Calculated properties

MoIr3 [#194], Mn atom occupying a Mo lattice site, 1 in every 6 substituted
functional: DFT-HSE06
remark: doubtful: it includes the strain energy of another functional's geometry
substitution energy: -0.02 eV

RbTlS5 [Cm], Te substituting for S (site 3 of 3), 1 in 20
functional: DFT (LDA)
remark: doubtful: it includes the strain energy of another functional's geometry
substitution energy: 0.42 eV

CuSbTe [#62], Fe atom occupying a Cu lattice site, 1 in every 8 substituted
functional: DFT-HSE06
substitution energy: 0.50 eV

Zn3SbI3 [#6], Ge atom occupying a Sb lattice site, 1 in every 4 substituted
functional: vdW-DF-cx
remark: doubtful: it includes the strain energy of another functional's geometry
substitution energy: 0.67 eV

SrGaSi [#109], Ba atom occupying a Sr lattice site, 1 in every 10 substituted
functional: r²SCAN+SOC
remark: doubtful: it includes the strain energy of another functional's geometry
substitution energy: 0.26 eV

NaH3PNO3 [#173], Ag atom occupying a Na lattice site, 1 in every 6 substituted
functional: PBEsol+D3(BJ)
remark: doubtful: it includes the strain energy of another functional's geometry
substitution energy: 3.95 eV

TaSn3S7Se [P3m1], Sb substituting for Ta, 1 in 4
functional: rVV10
substitution energy: 1.35 eV

Ba2PtCu [#160], Zr atom occupying a Ba lattice site (site 1 of 2), 1 in every 14 substituted
functional: r²SCAN+SOC
remark: doubtful: it includes the strain energy of another functional's geometry
substitution energy: 1.03 eV

La2InSi2 [#127], Bi atom occupying a Si lattice site, 1 in every 12 substituted
functional: DFT-PBEsol
substitution energy: 0.49 eV

NbMo3 [#123], Sn atom occupying a Nb lattice site, 1 in every 8 substituted
functional: DFT-r2SCAN
substitution energy: 1.47 eV

NaTlO2 [#141], Hg atom occupying a Na lattice site, 1 in every 8 substituted
functional: PET-MAD-S 1.6 (machine-learned potential)
substitution energy: 2.69 eV

Sc3InAl2N6 [#47], Sn atom occupying an Al lattice site, 1 in every 8 substituted
functional: DFT-PBEsol
substitution energy: 3.40 eV

Zr5CoPb3 [#193], Au atom occupying a Co lattice site, 1 in every 4 substituted
functional: BEEF-vdW
remark: doubtful: it includes the strain energy of another functional's geometry
substitution energy: -0.24 eV

ScCuZrSe4 [#74], Y atom occupying a Sc lattice site, 1 in every 4 substituted
functional: DFT-r2SCAN
substitution energy: -0.33 eV

AgBSe2, Al substituting for B in a sheet, 1 in 8
functional: r²SCAN+D3(BJ)
remark: doubtful: it includes the strain energy of another functional's geometry
substitution energy: -1.66 eV

NiZnAs [#216], Pd atom occupying a Ni lattice site, 1 in every 8 substituted
functional: SCAN
remark: doubtful: it includes the strain energy of another functional's geometry
substitution energy: -0.10 eV

Ca2Au3Bi [#191], Ti atom occupying a Ca lattice site (next to 12 Au and 2 Ca), 1 in every 12 substituted
functional: DFT-PBEsol
substitution energy: 1.80 eV

GaAlNAs [#17], Se atom occupying an As lattice site, 1 in every 8 substituted
functional: MS-PBEl
remark: doubtful: it includes the strain energy of another functional's geometry
substitution energy: -0.79 eV

W2MoAl8 [#12], In atom occupying an Al lattice site (next to 7 Al and 5 W), 1 in every 24 substituted
functional: optPBE-vdW
remark: doubtful: it includes the strain energy of another functional's geometry
substitution energy: 1.42 eV

Hf5Ga [#65], Ge atom occupying a Ga lattice site, 1 in every 6 substituted
functional: MACE-MPA-0 (machine-learned potential)
substitution energy: -0.16 eV

Ga2AlBP4 [#156], Si atom occupying a P lattice site (next to 1 Al and 3 Ga), 1 in every 16 substituted
functional: r²SCAN+rVV10
substitution energy: 2.04 eV

tetragonal ZrO2, Au atom occupying a Zr lattice site, 1 in every 16 substituted
functional: DFT-r2SCAN
substitution energy: 12.74 eV

GaS [R-3m], I substituting for S, 1 in 14
functional: r²SCAN+rVV10
substitution energy: 2.49 eV

Mg2Cd2Se3Te [#5], Cl atom occupying a Se lattice site (site 2 of 2), 1 in every 12 substituted
functional: DFT-r2SCAN
substitution energy: 0.81 eV

HfCuZn [P31m], Pd substituting for Cu (next to 6 Hf and 3 Zn), 1 in 9
functional: BEEF-vdW
substitution energy: -0.88 eV

Sc4HfRu [#123], Y atom occupying a Sc lattice site (13-fold site), 1 in every 16 substituted
functional: DFT-PBEsol
substitution energy: 0.46 eV

Bi2S3O12 [#15], Ag atom occupying a Bi lattice site, 1 in every 4 substituted
functional: SevenNet-l3i5+D3(BJ) (machine-learned potential)
substitution energy: 4.79 eV

HfTa2Pt2S10 [#2], Cl atom occupying a S lattice site (next to 1 Hf and 2 Ta), 1 in every 20 substituted
functional: rev-vdW-DF2
remark: doubtful: it includes the strain energy of another functional's geometry
substitution energy: -0.09 eV

Cu3SbTe4 [#31], Sn atom occupying a Sb lattice site, 1 in every 4 substituted
functional: DFT-r2SCAN
substitution energy: -0.80 eV

reidite (ZrSiO4), Mg atom occupying a Zr lattice site, 1 in every 8 substituted
functional: SCAN+rVV10
remark: doubtful: it includes the strain energy of another functional's geometry
substitution energy: 8.18 eV

ScAlGe [#129], Hf atom occupying a Sc lattice site, 1 in every 8 substituted
functional: DFT (LDA)
remark: doubtful: it includes the strain energy of another functional's geometry
substitution energy: 0.32 eV

Pb6SnS7 [#71], As atom occupying a S lattice site (site 4 of 4), 1 in every 14 substituted
functional: DFT (LDA)
substitution energy: 1.35 eV